| compound | system | method | result |
|---|---|---|---|
| gaseous TiCl3(acac) | acac: acetylacetonato | PBE0-D3(BJ) | d$_{min}$(Ti-Cl), central atom to ligand 2.201 Å; longest Ti-Cl bond length, centre to ligand 2.225 Å; d$_{min}$(Ti-O), central atom to ligand 1.911 Å; longest Ti-O bond length, centre to ligand 2.011 Å; IAO atomic charge at the Ti center 1.32 e; central-atom Ti charge from Bader charge analysis 2.20 e |
| gaseous TiCl4(SMe2)⁻ | doublet, anion of: tetrachloro(dimethyl sulfide)titanium | ωB97X-D3(BJ) | length of the shortest bond between central Ti and ligand Cl 2.311 Å; largest Ti–Cl separation between centre and ligand 2.317 Å; Ti–S separation 2.672 Å; smallest chlorine–titanium–chlorine angle 96 °; maximum Cl-Ti-Cl angle 126 °; smallest angle between Ti–Cl and Ti–S bonds at the same Ti atom 79 ° |
| gaseous TiCl4(NH3)⁺ | doublet, cation of: amminetetrachlorotitanium | ωB97X-D3(BJ) | length of the shortest bond between central Ti and ligand Cl 2.123 Å; largest Ti–Cl separation between centre and ligand 2.320 Å; Ti–N separation 2.154 Å; smallest chlorine–titanium–chlorine angle 66 °; maximum Cl-Ti-Cl angle 124 °; smallest angle between Ti–Cl and Ti–N bonds at the same Ti atom 84 ° |